{"formula": "SnGe5Te6", "sg": "Pm, monoclinic", "case": "neutral vacant Ge site (site 3 of 3), 24-atom supercell, referenced to the pure elements", "xc": "PBEsol", "remark": "doubtful", "energy of formation [eV]": 0.6}
{"formula": "NiAl8", "sg": "I4/mmm, tetragonal", "case": "neutral vacant Al site (next to 10 Al and 2 Ni), in the nickel-rich limit, using a cell of 27 atoms", "xc": "vdW-DF-cx", "remark": "doubtful: it includes the strain energy of another functional's geometry", "energy of formation [eV]": 0.5}